DFT results

a freestanding (112)-oriented tetragonal Hf$_{0.5}$Zr$_{0.5}$O$_{2}$ (P42/nmc) thin film with a thickness of 8 cation layers (indices based on a 3.6 × 3.6 × 5.2 Å unit cell, alternating Hf/Zr layers, 3 substitution(s) of 2 F for one O per 37 Å² on each side) was studied in r2SCAN on r2SCAN+rVV10 geometries (remark: not checked against measurements; the film left that phase as it relaxed, and what it became depends on the search; rough, as the bare film leaves this phase), where its formation energy of the F-substituted slab from the clean slab and HF with loss of H$_{2}$O, per O replaced by 2 F (negative if favourable) equals -2.184 eV.
Within PBEsol on r2SCAN+rVV10 geometries, a free-standing (001) film of 3 cation layers cut from polar orthorhombic (Pca21) ZrO2 (polar axis c, with 1 × (OH⁻ added on the positive face and H⁺ added on the negative face) per 27 Å² cell) (remark: not checked against measurements; rough, as the bare film leaves this phase) is found to have a reaction energy relative to the bare film per pair of charges added to the surfaces, with uptake of H$_{2}$O (negative if favorable) of -0.761 eV.
a freestanding (110)-oriented tetragonal HfO$_{2}$ (P42/nmc) thin film with a thickness of 4 cation layers (indexed with a = 3.6 Å, b = 3.6 Å, c = 5.2 Å, coverage of 2 H$_{2}$O per 26 Å² on each surface) was studied in HSE06 on r2SCAN+rVV10 geometries (remark: the same calculation in r2SCAN+rVV10 missed its lab check; the bare film was held to its symmetry), where its adsorption energy per H$_{2}$O relative to the bare film (negative if favorable) equals -1.815 eV.
Within PBEsol on r2SCAN+rVV10 geometries, a free-standing (0001) film of 2 cation layers cut from wurtzite (P63mc) ZnO (2×2 cell, with 2 × (OH⁻ added on the positive face and H⁺ added on the negative face) per 36 Å² cell) (remark: not checked against measurements; rough, as the bare film leaves this phase) is found to have a reaction energy relative to the bare film per pair of charges added to the surfaces, with uptake of H$_{2}$O (negative if favorable) of -0.584 eV.